zinc-blende GaAs by rSCAN → bulk modulus 74 GPa [measured: bulk modulus 75.5 GPa (zincblende, 300 K)]
HfSSe, sheet, +1.6% uniaxial strain along a shortest lattice vector by DFT (LDA) (remark: without LO-TO splitting) → top optical phonon 311 cm⁻¹
HfZrS2Se2 (C2) by PW91 → calculated band gap 1.61 eV
cubic GaN, ε_biax = +0.8% in the (001) plane by DFT (LDA) → calculated band gap 1.69 eV [measured: unstrained GaN (zincblende, F-43m): band gap 3.28 eV (0 K)]
Li2 Mg2 N1 P1 (R3m) by DFT (PBE) (remark: doubtful: it includes the strain energy of another functional's geometry) → energy of formation -0.59 eV per atom
Hf1 O6 Sr2 Zr1 (P4/mcc) by AM05 (remark: doubtful: it includes the strain energy of another functional's geometry) → energy relative to the I4/m order 0.360 meV/atom
Ge2 Si1 Sn3 (Cm) by LAK → calculated band gap 0.00 eV
wurtzite SnC, ε_biax = +0.75% in the (0001) plane by DFT (PBE) → strain normal to the (0001) plane -0.231 %
cubic PbZrO3 (Pm-3m), at 8 GPa by DFT (PBE) → lattice constant a 4.123 Å, density 8.206 g/cm³, mean distance to the nearest neighbour 2.232 Å, shortest distance from Pb to its first shell of neighbours 2.916 Å, longest distance from Pb to its first shell of neighbours 2.916 Å, change in volume -4.522 % [measured: PbZrO3 (cubic perovskite, Pm-3m) at ambient pressure: density 7.9826 g/cm³ (520 K, X-ray density from lattice constant); PbZrO3 (cubic, Pm-3m) at ambient pressure: a = 4.15 Å (573 K)]
Pt3 S1 Se5, two-dimensional structure by DFT (PBE) (remark: doubtful) → ionization potential 5.90 eV
quartz (SiO2) (P3_221), ε_biax = -2.4% in the (0001) plane by DFT (PBEsol) → strain normal to the (0001) plane 0.470 %
Co1 Rh1 (P-6m2), ε_biax = +2.4% in the (10-10) plane by SevenNet-l3i5 (machine-learned potential) (remark: without LO-TO splitting) → top optical phonon 288 cm⁻¹